First-principles data

Crystal & System & Theory & Remark & ⁷¹Ga C_Q [MHz] \\
\hline
amorphous Ga-Zn-O with Ga:Zn = 2:1 & Ga atom (bonded to 4 O at 1.82 to 1.91 Å), quenched, defect-free, sample ID 7 & HSE06 on r²SCAN geometries & such values missed their lab check; a learned potential made the glass & 20.5 \\